Computed values

compound & case & functional & remark & decadic logarithm of the reactive sticking coefficient at 300 °C in the absence of blocking by the layer \\
\hline
dissociation of adsorbed CH$_3$OH into adsorbed CH$_3$O and H on I-precovered Mo(110) (6.2 I atoms per nm²) & lateral cell area: 1.12 nm² & harmonic transition-state theory on optB88-vdW//rev-vdW-DF2 & the same calculation in rev-vdW-DF2 missed its lab check on clean surfaces' barriers; any barrier to entering the layer is left out & -1.1 \\
H loss from adsorbed CH$_3$OH to give CH$_2$OH* and H* on Ru(10$\bar{1}$5) after preadsorption of 1.8 C5H5 per nm² & lateral cell area: 1.69 nm² & harmonic transition-state theory on RPBE//rev-vdW-DF2 & the barrier may be too high, as the path starts above the reactants' lowest state; any barrier to entering the layer is left out & -8.7 \\
the reaction IrH(PF3)4* → Ir(PF3)4* + H* on Ir(111) precovered with 5.6 NH per nm² & 1.61 nm² cell & harmonic transition-state theory on RPBE//rev-vdW-DF2 & the layer has a lower arrangement that the search missed; the search may have missed a lower arrangement of the layer; may be too fast, as any rise to the separated fragments isn't counted & -14.9 \\
reaction RhCp(CO)2* → RhCp(CO)* + CO* on Rh(211) precovered with 11.2 H per nm² & lateral cell area: 1.78 nm² & harmonic transition-state theory on rev-vdW-DF2 & this method missed its lab check on clean surfaces' barriers; may be too fast, as any rise to the separated fragments isn't counted & 0.0 \\